compound	space group	method	result
Fr3LaBi2O6	P-3m1	r²SCAN+rVV10 shifted to the HSE06 gap	E_onset (direct absorption, α = 1/μm) 4.03 eV; computed onset–gap separation (E_onset − E_gap) 0.12 eV; E_onset (direct absorption, α = 10/μm) 4.06 eV; direct contribution to the absorption coefficient at 589 nm 0.00 per μm; ideal solar conversion efficiency of a 0.5 micron thick PV cell without phonon-assisted absorption 0.0 %
ordered Sc2Ga2.5Al0.5	P4/m	r²SCAN	mean Bader atomic volume of scandium 12.2 Å³; mean Bader atomic volume of gallium 23.9 Å³; mean Bader atomic volume of aluminum 16.7 Å³